Q: What does SOGGA give for CsNiS2 (R-3m)?
A: The net moment is 0.2 μB/atom.

Task: estimate the PBEsol+SOC result for hexagonal PuGaSn (P6/mmm) (1 + 1 superlattice).
Answer: net moment 1.7 μB/atom